gas-phase dissociative ionization e⁻ + AsEt → As + C2H5⁺ + 2 e⁻; B2GP-PLYP-D3(BJ)//ωB97X-D3(BJ) (remark: not checked against measurements); thermochemical threshold energy at 0 K 10.29 eV
dissociative ionization of gas-phase GeF2Cl by electron impact to give GeFCl⁺ + F + 2e⁻; PBE0-D3(BJ)//ωB97X-D3(BJ) (remark: not checked against measurements); thermochemical threshold energy at 0 K 13.64 eV
a 6-atom Mn cluster on monolayer h-BN, lowest form found, unreacted with the surface; HSE06+D3(BJ)//r²SCAN+rVV10 (remark: the same calculation in r2SCAN+rVV10 missed its lab check); binding energy per atom against isolated adatoms (positive if bound) 0.69 eV; binding energy per atom against free atoms (positive if bound) 1.00 eV; energy to split into adsorbed clusters of 4 and 2 atoms 2.23 eV
bare Mo(110), Cl atom (bonded to 3 Mo of the surface; one of 2 alike) of the adsorbed product of the step TiCl3* → TiCl2* + Cl* (earlier: TiCl4 dissociates at its bond to Cl), coverage 0.89 per nm²; r²SCAN on r²SCAN+rVV10 geometries (remark: the product may have lower forms); Bader charge of Cl (ground state) -0.65 e; Bader charge of Cl (with the core hole, counting its charge) -0.12 e; adsorbate's gain of Bader electrons with the core hole (which overstates the charge transfer) 0.52
NaCl-type SbY, r2SCAN structure; HSE06 + Boltzmann transport with a constant relaxation time (remark: the same calculation in r2SCAN missed its lab check on Hall coefficients for a constant mean free path; without dispersion, so weakly bound layers or chains may lie too far apart; the mean Hall coefficient's sign depends on the scattering that is assumed); ordinary weak-field Hall coefficient at 295 K (negative if electron-like) 8.00 ×10⁻¹⁰ m³/C
amorphous Ga-Zn oxide (Ga:Zn = 5:1), O atom (neighbours Ga at 1.89 Å (which has 5 O), Ga at 1.91 Å (3 O), Ga at 2.02 Å (5 O), Zn at 2.39 Å (5 O); 2.32 Å from the defect) at an O vacancy (charge +1; the missing O was bonded to 3 Ga; nearest metals Ga at 1.6 Å, Ga at 2.7 Å, Ga at 2.8 Å, Ga at 3.1 Å and Ga at 3.4 Å); HSE06 on r²SCAN geometries (remark: not checked against measurements; a learned potential made the glass; this form is never the stable one in HSE06); isotropic ¹⁷O hyperfine coupling -66.8 MHz; principal ¹⁷O hyperfine value (smallest in size) -56.4 MHz; principal ¹⁷O hyperfine value (middle in size) -57.1 MHz; principal ¹⁷O hyperfine value (largest in size) -86.9 MHz
pristine free-standing h-BN monolayer with one Ne atom on its surface, at the transition state for passing through; HSE06-D3(BJ) on r²SCAN+rVV10 geometries (remark: bonds of the sheet break open); calculated gap between the filled and empty levels at Γ (in a periodic sheet of 72 atoms) 2.98 eV
bare W(110) surface, one impact of a neutral 25 eV F atom, incident along the normal, on a line that passes 0.87 Å from W at the top and 0.84 Å from W 2.1 Å below the top, slab at 0 K, depths below the host's highest atom, negative above it; r²SCAN molecular dynamics (remark: one trajectory, not a mean); kinetic energy of the slab (at 0.5 fs) 0.00 eV; kinetic energy of the slab (at 4.3 fs) 0.00 eV; kinetic energy of the slab (at 8 fs) 0.01 eV; kinetic energy of the slab (at 11.8 fs) 0.05 eV; kinetic energy of the slab (at 13.8 fs) 0.82 eV; kinetic energy of the slab (at 17 fs) 3.58 eV
aminated monoclinic HfO2(001), with 3.8 bridging NH2 and 3.8 bridging OH per nm², after adsorbing 7.6 HCl per nm², 1.05 nm² cell; r²SCAN+rVV10 (remark: a rebuilt layer, which a real surface needn't reach; from a provisional projection; the starting surface has a lower form); mean H-N ICOHP (added H bonded to 1 N) -8.44 eV; mean H-N bond order ICOBI (added H bonded to 1 N) 0.80
gas-phase reaction ZnCl(hfac) → ZnCl + hfac, hfac: hexafluoroacetylacetonato; ωB97M(2)//PBE0-D3(BJ) (remark: not checked against measurements); bond dissociation enthalpy at 298 K 420.0 kJ/mol
near-surface diffusion of N away from the bulk in Al/Sc-terminated Al3Sc(111), the most weakly bound atom of an adsorbed layer of 4.6 N atoms/nm² (4 per cell), with the others left on the surface, from its most stable site up to 2.15 Å deep to that on the surface; r²SCAN+rVV10 on rescaled rev-vdW-DF2 geometries (remark: not checked against measurements); overall barrier (without zero-point energy) 0.86 eV
amorphous In-Ga-Zn oxide (In:Ga:Zn = 2:1:1), O atom (bonded to 2 In and 1 Ga; 3.77 Å from the defect) at an O vacancy (charge +2; the missing O was bonded to 2 In and 1 Ga; nearest metals In at 2.2 Å, Ga at 2.9 Å, Zn at 3.2 Å, In at 3.4 Å and Ga at 3.8 Å); HSE06 on r²SCAN geometries (remark: such values missed their lab check; a learned potential made the glass); quadrupole coupling C_Q of ¹⁷O 5.78 MHz
dissociative ionization of gas-phase SnCl3(NC4H8) by electron impact to give SnCl2(NC4H8)⁺ + Cl + 2e⁻, ligand: pyrrolidino; B2GP-PLYP-D3(BJ)//ωB97X-D3(BJ) (remark: not checked against measurements); thermochemical threshold energy at 0 K 11.03 eV
the gas-phase dissociative ionization e⁻ + VBr4 → VBr3⁺ + Br + 2 e⁻; B2GP-PLYP-D3(BJ)//ωB97X-D3(BJ) (remark: not checked against measurements); thermochemical threshold energy at 0 K 11.32 eV
loss of CO from MnCl(CO)2 to give MnCl(CO) in the gas phase; CCSD(T)//ωB97X-D3(BJ) (remark: not checked against measurements; spin-contaminated); bond dissociation energy at 0 K 0.63 eV
low-cristobalite SiO2(101) (single-silanol coverage: 4.9 nm⁻²), band of the O-H stretch of weakly hydrogen-bonded OH bonded to Si (the higher in wavenumber of 2 such; one mode per cell) at the reacting site after the step Hf-O-H* + HfCl4 → Hf-O-HfCl3* + HCl (earlier: HfCl4 binds at O-H and loses Cl as HCl, then H2O replaces the grafted group's Cl with OH, releasing HCl (three times)), 1.6 nm² cell; rev-vdW-DF2 (remark: the product may have lower forms); mean length of the stretching bonds 0.979 Å
amorphous phase of In-Ga-Zn-O with 1:1:4 cation stoichiometry, O atom (bonded to 3 In and 1 Zn; 2.88 Å from the defect) at interstitial H (charge -1; as H on metal; nearest metals In at 1.8 Å, In at 2.0 Å, Zn at 3.0 Å, Zn at 3.0 Å and Zn at 3.2 Å); r²SCAN (remark: such values missed their lab check; a learned potential made the glass; usually not the lowest form at this charge; includes a lasting rearrangement of the glass); quadrupole coupling C_Q of ¹⁷O 2.33 MHz; field-gradient asymmetry η 0.31
4H-SiC in P63mc, Zn on Si's site, 4H polytype, charge 0, spin 1, on the hexagonal site of Si, about Cs symmetry, nucleus: C with 4 Si at 1.89 to 1.90 Å, 5.43 Å from the atom with the most spin, mean of 2 alike; PBEsol on HSE06 geometries; isotropic ¹³C hyperfine coupling a 3.48 MHz; axial ¹³C hyperfine coupling b (A∥ = a + 2b) 3.99 MHz; net spin on the atom (in its Voronoi cell) 0.073 electrons
tetragonal (P42/nmc) Hf0.5Zr0.5O2 with Zn on 3.12% of the cation sites and compensating vacancies on 1.56% of the O sites, clamped to the polar phase's (111) plane at 0% biaxial strain, in its own lowest orientation, one quasi-random Zr16Hf15ZnO63 cell; LDA (remark: not checked against measurements); calculated band gap (counting any defect levels) 4.09 eV
clean TiN(100) slab, surface Ti atom (bonded to 5 N, and to C of the adsorbate; level with the adsorbate-free surface's top heavy atom; one of 2 alike) beside intact adsorbed hexafluorobutadiene, coverage 0.86 per nm²; r²SCAN+rVV10 (remark: partly dissociated, with a bond stretched by over 18%; at best metastable, as a reacted form is lower); shortest bond length Ti-N 2.10 Å; longest bond length Ti-N 2.14 Å; bond length Ti-C (to the adsorbate) 2.26 Å
vacuum-separated ZrO2 (111) slab containing 3 cation planes and constructed from the non-centrosymmetric orthorhombic structure (space group Pca2_1), polar axis c, bare; r²SCAN+rVV10 (remark: not checked against measurements; the k-mesh can miss a band edge); ionisation energy (polarization's positive face) 6.41 eV; ionisation energy (polarization's negative face) 7.18 eV; electron affinity (polarization's positive face) 2.70 eV; electron affinity (polarization's negative face) 3.47 eV; calculated band gap (counting any surface states) 3.71 eV
gas-phase dissociative electron attachment e⁻ + (SiMe2OMe)2O → CH3OSi(CH3)2OSi(CH3)2OCH2 + H⁻, parent molecule: 1,3-dimethoxytetramethyldisiloxane; PBE0-D3(BJ)//ωB97X-D3(BJ) (remark: not checked against measurements); thermochemical threshold energy at 0 K 3.32 eV
isolated neutral N–Ar diatomic system, lowest electronic state found, spin-unrestricted; scalar-relativistic r²SCAN; net number of unpaired spins (0.8 Å apart) 1; net number of unpaired spins (0.9 Å apart) 1; net number of unpaired spins (1 Å apart) 1; net number of unpaired spins (1.1 Å apart) 1; net number of unpaired spins (1.2 Å apart) 1; net number of unpaired spins (1.3 Å apart) 1
first saddle point on the reaction path for Si–O bond rupture by HCl in water-solvated Si(OH)2F-OSi(OH)3 (cluster model for SiO2), 3 further explicit waters, etchant at 1 mol/L, its parts already together, associative path; at this point: Si-Cl forms and H transfer; ωB97M-V/SMD//B3LYP-D4; Si-O Wiberg bond order (bond to the leaving group) 0.46; intrinsic atomic orbital charge on the central Si 1.83 e; intrinsic atomic orbital charge on the leaving O -0.90 e; Si-Cl Wiberg bond order (forming bond) 0.57
the reaction SiBr4* → SiBr3* + Br* on Si-terminated hexagonal MoSi2(10-11); RPBE//rev-vdW-DF2 (remark: the surface itself rearranges); energy of the transition state relative to the gas-phase reactant 1.11 eV
polar Pca2₁ ZrO2 with cation-site fractions of 6.25% Y and 6.25% Nb, (001) film at -2% biaxial strain, one quasi-random Zr28Y2Nb2O64 cell, lowest unconstrained path found for polarization reversal in 32 formula units; HSE06 on r²SCAN+rVV10 geometries (remark: not checked against measurements; the path passes a structure below both polar states); switching barrier 32.4 meV per formula unit
bare TiSi2 (C54) (001), reaction [C4H7O]* + Hf(NMe2)4 → NMe2* + [C4H7O]Hf(NMe2)3* (Hf(NMe2)4 = tetrakis(dimethylamido)hafnium) at a full inhibitor layer of butanal (bound by butanal → C4H7O* + H*; 3.8 per nm²), less one molecule per cell,, 1.57 nm² cell; rev-vdW-DF2//r²SCAN+rVV10 (remark: not checked against measurements; the slab has a lower form); reaction energy (from the separated reactants to the adsorbed products) -0.08 eV
the second intermediate in the aqueous cleavage of the Si-N bond of Si(NH2)3-N(SiH3)2 (a cluster model of silicon nitride) by water (helped by H3PO4), 3 further explicit waters, etchant at 1 mol/L, associative path; at this point: adduct; ωB97M-V/SMD//B3LYP-D4; Si-N Wiberg bond order (bond to the leaving group) 0.69; intrinsic atomic orbital charge on the central Si 1.73 e; intrinsic atomic orbital charge on the leaving N -1.33 e; Si-O Wiberg bond order (new bond) 0.73
the reaction Ru(tmm)(CO)3* → Ru(tmm)(CO)2* + CO* on Al-terminated RuAl(100), tmm: trimethylenemethane; optB88-vdW//rev-vdW-DF2 (remark: the same calculation in rev-vdW-DF2 missed its lab check; DFT didn't follow the whole path); activation barrier from the adsorbed reactant 0.46 eV; energy of the transition state relative to the gas-phase reactant -1.25 eV
low-density amorphous InGaZnO4 (5.53 g/cm³), O atom (neighbours Zn at 2.02 Å (which has 3 O), In at 2.14 Å (5 O), In at 2.26 Å (5 O), In at 2.30 Å (6 O); 2.39 Å from the defect) at an O vacancy holding one H (charge +1; as H on metal; the missing O was bonded to 1 In and 2 Zn; nearest metals Zn at 1.5 Å, Zn at 1.6 Å, In at 2.5 Å, Ga at 2.9 Å and Zn at 3.4 Å); LAK on r²SCAN geometries (remark: such values missed their lab check; a learned potential made the glass; the sign means little, as η is near 1); quadrupole coupling C_Q of ¹⁷O 1.78 MHz; field-gradient asymmetry η 0.82
the reaction 49/6 NiAl(s) + Ni(tmeda)Cl2(g) → 11/6 Ni5Al3(s) + 2 AlN(s) + 2 C(s) + 1/3 [AlCl3]2(g) + 4 CH4(g), tmeda: tetramethylethylenediamine; r²SCAN+rVV10//rev-vdW-DF2 (remark: this method missed its lab check, putting depositions too far uphill); electronic reaction energy -7.19 eV; reaction free energy with each gas at 1 bar (200 °C) -9.68 eV; reaction free energy with each gas at 1 bar (300 °C) -10.11 eV; reaction free energy with each gas at 1 bar (400 °C) -10.53 eV
TiO2 anatase, (112) film at -1% biaxial strain, space group C2/c; LDA (remark: not checked against measurements); strain energy relative to the stress-free cell 4.5 meV per formula unit; mean in-plane stress (positive if tensile) -2.3 GPa